Computed values

## LaZnSi(110) surface (I4_1md, no. 109), 7.5 Å slab
PBEsol results
E_surf: 1.25 J/m²

## CaRh2 (Fd-3m, no. 227), point defect Cd_Ca, 1 out of 8
r2SCAN results
lattice parameter along the a axis: 7.489 angstrom
⟨d_NN⟩ (dopant site, 16-fold coordination): 3.080 angstrom
relative change in volume per atom: -0.898 %

## Mg2HfGeO6 (R3, no. 146)
WC results
remark: doubtful
hole conductivity effective mass (directional harmonic mean): 1.633 mₑ

## KTlO2(11-20) surface (R-3m, no. 166), 5.2 Å slab
LAK results
remark: doubtful: it includes the strain energy of another functional's geometry
E_surf: 0.66 J/m²

## YScTaNbO8 (P2)
PBE0 results
remark: doubtful: the k-points may have missed a band edge, or a crossing of bands
calculated band gap E_g: 6.00 eV

## MgRh4Zn2Ge (P4/mmm), neutral Zn-on-Rh antisite, 32-atom cell
r2SCAN results
average outward relaxation of the first-neighbor shell around the defect: 0.005 angstrom
largest host-atom relaxation distance: 0.117 angstrom

## LiSr3IrO6 (R-3c, no. 167), point defect Pd_Ir, 1 out of 4
r2SCAN results
lattice parameter along the a axis: 9.626 angstrom
cell parameter along the c axis: 11.14 angstrom
⟨d_NN⟩ (dopant site, 6-fold coordination): 2.020 angstrom
relative change in volume per atom: 0.132 %

## GdBiO3 (Cm, no. 8), neutral point defect V_O (site 2 of 4), 30-atom supercell
r2SCAN results
net spin magnetization integrated over the cell: 42 μ_B
maximum atom-resolved spin moment: 6.908 μ_B

## GaAl4P2As3 (I-4m2), (100) surface, 4.0 Å film
r2SCAN+rVV10 results
remark: doubtful: it includes the strain energy of another functional's geometry
E_surf: 0.82 J/m²

## Ta5Nb2MoC8 (C2/m, no. 12), point defect Bi_Ta (site 1 of 4), 1 out of 10
LDA results
remark: doubtful: it includes the strain energy of another functional's geometry
substitutional energy: 7.83 eV

## In2Al5As6Sb (Cm, no. 8), neutral point defect V_Al (site 2 of 5), 42-atom supercell, referenced to the pure elements
vdW-DF-cx results
remark: doubtful: it includes the strain energy of another functional's geometry
energy of formation: 3.58 eV

## Zr5TaZn4 (P4/mmm, no. 123), neutral point defect V_Zr (site 1 of 3), 40-atom supercell
r2SCAN results
average outward relaxation of the first-neighbor shell around the defect: -0.136 angstrom
largest host-atom relaxation distance: 0.244 angstrom